Calculated properties

With r2SCAN+rVV10, we obtain for the magnesium cadmium sulfide MgCd₂S₃ (Imm2, #44) a largest principal value of the r2SCAN BTE lattice thermal conductivity tensor at room temperature of 10.41 W/mK.
With r²SCAN, we obtain for the silver cadmium aluminum sulfide AgCd₂AlS₄ (Pmn2₁, #31) (temperature: 300) a largest principal value of the r2SCAN BTE lattice thermal conductivity tensor at room temperature of 2.06 W/mK, a Tr(κL)/3 of the isotopically pure material at room temperature (BTE, r2SCAN functional) of 1.88 W/mK, a proportion of heat-carrying phonon scattering due to four-phonon interactions in an r2SCAN BTE calculation at room temperature of 23.4 %, a cutoff MFP giving half of the total lattice thermal conductivity at room temperature by the BTE with the r2SCAN meta-GGA of 106.1 nm, an aa component of the lattice thermal conductivity tensor at room temperature (BTE with r2SCAN force constants) of 2.06 W/mK and a κ_lat,b (300 K, BTE, r2SCAN) of 1.72 W/mK.
Calculations on SnMgAsP (Cc, #9) (temperature: 300) with r²SCAN yield a largest principal value of the r2SCAN BTE lattice thermal conductivity tensor at room temperature of 16.06 W/mK, a Tr(κL)/3 of the isotopically pure material at room temperature (BTE, r2SCAN functional) of 14.40 W/mK, a proportion of heat-carrying phonon scattering due to four-phonon interactions in an r2SCAN BTE calculation at room temperature of 8.2 %, a cutoff MFP giving half of the total lattice thermal conductivity at room temperature by the BTE with the r2SCAN meta-GGA of 222.6 nm, an aa component of the lattice thermal conductivity tensor at room temperature (BTE with r2SCAN force constants) of 13.53 W/mK and a κ_lat,b (300 K, BTE, r2SCAN) of 12.31 W/mK.
With r²SCAN, we obtain for scheelite ThGeO₄ a largest principal value of the r2SCAN BTE lattice thermal conductivity tensor at room temperature of 9.22 W/mK.
With r2SCAN+rVV10, we obtain for chalcopyrite AlCuS₂ a largest principal value of the r2SCAN BTE lattice thermal conductivity tensor at room temperature of 7.72 W/mK.
With r²SCAN, we obtain for Ga₅As₃Te₃ (Cm, #8) (temperature: 300) a largest principal value of the r2SCAN BTE lattice thermal conductivity tensor at room temperature of 8.67 W/mK, a Tr(κL)/3 of the isotopically pure material at room temperature (BTE, r2SCAN functional) of 8.34 W/mK, a proportion of heat-carrying phonon scattering due to four-phonon interactions in an r2SCAN BTE calculation at room temperature of 5.7 %, a cutoff MFP giving half of the total lattice thermal conductivity at room temperature by the BTE with the r2SCAN meta-GGA of 129.1 nm, an aa component of the lattice thermal conductivity tensor at room temperature (BTE with r2SCAN force constants) of 8.65 W/mK and a κ_lat,b (300 K, BTE, r2SCAN) of 7.29 W/mK.
Calculations on orthorhombic Ca₂Si (Pnma, #62) with r²SCAN yield a largest principal value of the r2SCAN BTE lattice thermal conductivity tensor at room temperature of 2.54 W/mK.
With r²SCAN, we obtain for the lanthanum praseodymium aluminum oxide LaPr₃Al₄O₁₂ (R32, #155) a largest principal value of the r2SCAN BTE lattice thermal conductivity tensor at room temperature of 9.89 W/mK.
Calculations on Sc2(CN2)3 (R-3c) with r²SCAN yield a largest principal value of the r2SCAN BTE lattice thermal conductivity tensor at room temperature of 5.76 W/mK.
Calculations on pseudobrookite-type Ti₂MgO₅ with r²SCAN yield a largest principal value of the r2SCAN BTE lattice thermal conductivity tensor at room temperature of 10.86 W/mK.
With r²SCAN, we obtain for InMg₂SbN₄ (Pmn2₁, #31) a largest principal value of the r2SCAN BTE lattice thermal conductivity tensor at room temperature of 61.15 W/mK.
With r²SCAN, we obtain for intermetallic AcBi (Fm-3m, #225) (temperature: 300) (remark: without scattering by electrons; metallic, and in good metals electrons carry most of the heat; the lattice part leaves out scattering by electrons, so may be too high) a largest principal value of the r2SCAN BTE lattice thermal conductivity tensor at room temperature of 11.70 W/mK, a Tr(κL)/3 of the isotopically pure material at room temperature (BTE, r2SCAN functional) of 11.70 W/mK, an aa component of the lattice thermal conductivity tensor at room temperature (BTE with r2SCAN force constants) of 11.70 W/mK, a κ_lat,b (300 K, BTE, r2SCAN) of 11.70 W/mK and a lattice thermal conductivity along the c axis at room temperature (BTE, r2SCAN) of 11.70 W/mK.